Calculated properties

Hf₂Pt₉Sb (hafnium platinum antimonide) (No. 123) / r²SCAN / electronic density of states at the Fermi level N(E_F): 0.28 per eV per atom
GeP4 (P21/c) / r²SCAN / ω_p: 2.01 eV / rms electron group velocity at E_F: 4.05 ×10⁵ m/s / ρ_0λ product: 53.8 ×10⁻¹⁶ Ω m² / minimum unscreened plasma frequency: 1.57 eV / Drude plasma energy (maximum over directions): 2.25 eV / ρ_0λ along the best axis: 44.1 ×10⁻¹⁶ Ω m²
Sc-Pt-In compound Sc₃Pt₂In (No. 123) / r²SCAN / enthalpy of formation: -1.05 eV atom⁻¹
MgAu₂F₁₂ (magnesium gold fluoride) (No. 15) / r²SCAN / 46 component of the elastic stiffness tensor in Voigt notation: 1.1 GPa
YNiB4 (I4/mmm) / r²SCAN / ρλ along the worst axis: 23.8 ×10⁻¹⁶ Ω m²
Sr₂FeOsO₆ (strontium iron osmium oxide) (No. 225) / r2SCAN+U / n-type DOS effective mass: 2.5 mₑ / 300 K effective density of conduction-band states N_C: 9.7e+19 per cm³ / energy separation to the next conduction band of the same spin: 0.12 eV / hole mass: 1.5 mₑ / hole density-of-states effective mass: 2.9 mₑ / effective density of states in the valence band at 300 K: 1.2e+20 per cm³
VCrPt6 (P-6m2) / r²SCAN / magnitude of the spin contribution to the vanadium magnetic moment in the presence of SOC: 1.34 μ_B / magnitude of the spin contribution to the chromium magnetic moment in the presence of SOC: 3.15 μ_B / total spin moment (SOC included): 1.14 μB per formula unit
Ta-W-Mo compound Ta₂W₅Mo (No. 55) / r²SCAN / average volume per atom: 16.3 A^3/atom
SrCoRuO6 (P312) / r2SCAN+U / first-neighbor distance r(Co–O): 1.86 Å / first-neighbor distance r(Ru–O): 1.88 Å / first-neighbor distance r(Sr–O): 2.53 Å
MnBa₂Si₂O₇ (No. 136) / r2SCAN+U / mean Bader atomic volume of barium: 24.8 Å³ / mean Bader atomic volume of manganese: 12.6 Å³ / mean Bader atomic volume of silicon: 2.9 Å³ / mean Bader atomic volume of oxygen: 17.0 Å³
LaTaO₄ (lanthanum tantalum oxide) (No. 15) / r²SCAN / electric field gradient V_zz at La: -9.55 ×10²¹ V/m² / La quadrupolar asymmetry parameter η_Q: 0.87 / magnitude of the La quadrupole coupling constant: 47.6 MHz / highest La NQR frequency: 9.37 MHz / electric field gradient V_zz at Ta: -25.6 ×10²¹ V/m² / Ta quadrupolar asymmetry parameter η_Q: 0.05
C₃H₅KO₄ (No. 14) / r2SCAN+rVV10 / hydrostatic pressure coefficient of the energy gap: -2.8 meV/GPa / calculated change in band gap per unit volumetric strain: 0.06 eV / calculated V(∂E_g^dir/∂V): 0.22 eV / bulk modulus under hydrostatic loading: 22.7 GPa